{"formula": "monoclinic HfO2", "case": "N-Ti pair (N(i)–Ti(Hf)), net spin 1 μB at charge 0 and 0 μB at charge -1", "xc": "HISS", "remark": "one charge is never the lowest (negative U); the host also self-traps holes; such values missed their lab check", "emission width at 0 K (hole capture at charge -1) [eV]": 0.59}
{"formula": "alpha-GaN", "case": "vacancy-Zn pair (V(N)–Zn(Ga)), net spin 0 μB at charge +2 and 1 μB at charge +1", "xc": "DD-r²SCAN", "remark": "one charge is never the lowest (negative U); such values missed their lab check", "emission width at 0 K (electron capture at charge +2) [eV]": 0.41}
{"formula": "zinc-blende SiGe", "sg": "F-43m", "case": "Ir substitutional on Si (Ir(Si)), an ordered alloy, net spin 0 μB at charge +1 and 1 μB at charge 0", "xc": "r2SCAN meta-GGA", "remark": "such values missed their lab check", "emission width at 0 K (electron capture at charge +1) [eV]": 0.02, "emission width at 0 K (hole capture at charge 0) [eV]": 0.08}
{"formula": "monoclinic ZrO2", "sg": "P21/c", "case": "interstitial C atom (C(i)), net spin 0 μB at charge +4 and 1 μB at charge +3, in a metastable form at charge +3", "xc": "DD-r²SCAN", "remark": "one charge is never the lowest (negative U); the host also self-traps holes; such values missed their lab check", "emission width at 0 K (hole capture at charge +3) [eV]": 0.80}
{"formula": "4H-SiC", "case": "Mg-Be pair (Mg(Si)–Be(Si)), on the hexagonal site of Si and the hexagonal site of Si, net spin 1 μB at charge -1 and 0 μB at charge -2, in a metastable form at charge -2", "xc": "HSE06 hybrid DFT", "remark": "the spin is unsure; such values missed their lab check", "emission width at 0 K (electron capture at charge -1) [eV]": 0.42, "emission width at 0 K (hole capture at charge -2) [eV]": 0.35}
{"formula": "α-Al2O3", "sg": "R-3c", "case": "vacancy-Ge pair (V(O)–Ge(Al)), net spin 1 μB at charge 0 and 0 μB at charge -1", "xc": "r2SCAN meta-GGA", "remark": "such values missed their lab check", "emission width at 0 K (hole capture at charge -1) [eV]": 0.68}
{"formula": "3C-GaP", "case": "Nb substitutional on Ga (Nb(Ga)), net spin 1 μB at charge +1 and 2 μB at charge 0", "xc": "HSE06 hybrid DFT", "remark": "such values missed their lab check", "emission width at 0 K (electron capture at charge +1) [eV]": 0.14, "emission width at 0 K (hole capture at charge 0) [eV]": 0.14}
{"formula": "diamond cubic Si", "case": "B-Au pair (B(Si)–Au(Si)), net spin 2 μB at charge 0 and 3 μB at charge -1", "xc": "HISS", "remark": "the spin is unsure; the pair isn't bound at some charges; such values missed their lab check", "emission width at 0 K (electron capture at charge 0) [eV]": 0.11}